Simulation summary

| crystal | symmetry | method | remark | top optical phonon [cm-1] |
|---|---|---|---|---|
| tetragonal Mn-Pd-Ni compound MnPd2Ni | P4/mmm | DFT-PBEsol | not the ground state; without LO-TO splitting | 240 |